Computed values

* clean MgO(100), surface Mg atom (bonded to 4 O, and to 2 F of the adsorbate; 0.2 Å above the adsorbate-free surface's top heavy atom) beside reacted CF2 (split into CO (with O from the slab, on Mg) and 2 × F (on Mg)), adsorbed at an areal density of 0.71/nm²: r²SCAN ΔSCF on r²SCAN+rVV10 geometries (remark: its lab check passed, but had no case like this; its calibration, in a metal, may not carry over; other products may be lower) magnesium 2p3/2 ionisation energy referred to the adsorbate-free surface's vacuum level after calibration against a single measured line 53.61 eV
* bare NiSi(010), in the setting Pnma, whose b is the shortest axis, Mg atom (bonded to 5 C, and to 2 Ni and Si of the surface) of intact adsorbed MgCp2, coverage 0.89 per nm²: r²SCAN ΔSCF on r²SCAN+rVV10 geometries (remark: its lab check passed, but had no case like this; the thin slab distorts; the surface is metastable, as it has a lower form; partly dissociated, with a bond stretched by over 18%; its calibration, in a metal, may not carry over; at best metastable, as a reacted form is lower) binding energy E$_{b}$ of the magnesium 2p3/2 level with respect to the Fermi energy after calibration to one experimental line 50.50 eV
* bare Mo(110), Mg atom (bonded to 2 C, and to 4 Mo of the surface) of intact adsorbed MgCp2, coverage 0.89 per nm²: RPBE ΔSCF on r²SCAN+rVV10 geometries (remark: its lab check passed, but had no case like this; partly dissociated, with a bond stretched by over 18%; its calibration, in a metal, may not carry over) binding energy E$_{b}$ of the magnesium 2p3/2 level with respect to the Fermi energy after calibration to one experimental line 49.75 eV
* α-cristobalite SiO2(101) with 4.9 single silanols per nm², Mg atom (in H2MgN; bonded to N, and to 2 O of the surface) of the adsorbed product of the step O-Mg(C5H5)* + NH3 → O-Mg(NH2)* + CpH (earlier: MgCp2 binds at O-H and loses Cp as CpH), coverage 0.61 per nm²: PBEsol ΔSCF on r²SCAN+rVV10 geometries (remark: its lab check passed, but had no case like this; its calibration, in a metal, may not carry over; the product may have lower forms) magnesium 2p3/2 ionisation energy referred to the adsorbate-free surface's vacuum level after calibration against a single measured line 56.23 eV
* hydroxylated α-Al2O3(0001), with 15.3 bridging OH per nm², Mg atom (in C5H5Mg; bonded to 5 C, and to 3 O of the surface) of the adsorbed product of the step O-H* + MgCp2 → O-Mg(C5H5)* + CpH, coverage 0.73 per nm²: PBEsol ΔSCF on r²SCAN+rVV10 geometries (remark: its lab check passed, but had no case like this; its calibration, in a metal, may not carry over; the product may have lower forms) magnesium 2p3/2 ionisation energy referred to the adsorbate-free surface's vacuum level after calibration against a single measured line 53.66 eV